| Crystal | Symmetry | Functional | Bulk modulus [GPa] |
|---|---|---|---|
| Al2TeO6 | P-31m | r²SCAN | 249 |